DFT (r2SCAN) gives FeCo2NiAl2 (P-3m1) a density of 6.83 g/cm³, a signed distance to the hull of all other phases (positive above) of 13 meV/atom, a cohesive energy per atom of 4.80 eV/atom and a N(E_F) of 0.16 per eV per atom.